crystal; space group; case; functional; result
gallium(II) sulfide; C2/m; 300 K; r²SCAN+rVV10; "median vg of heat-carrying phonons along the direction of lowest κ 0.91 km s⁻¹; median τ of heat-carrying phonons along the direction of lowest κ 41 ps"
KMnSb; P4/nmm; 300 K; r²SCAN+rVV10; "median vg of heat-carrying phonons along the direction of lowest κ 1.1 km s⁻¹; median τ of heat-carrying phonons along the direction of lowest κ 26 ps"
BiCrSe₃; P2₁/m; 600 K; r²SCAN+rVV10; "median vg (heat carriers, highest-κ direction) 1.5 km s⁻¹; κ-weighted median phonon lifetime for transport along the most conductive direction 14 ps"
Li₄N₂Sr; I4₁/amd; 600 K; DFT-r2SCAN; "median vg of heat-carrying phonons along the direction of lowest κ 3.0 km s⁻¹; median τ of heat-carrying phonons along the direction of lowest κ 8.4 ps"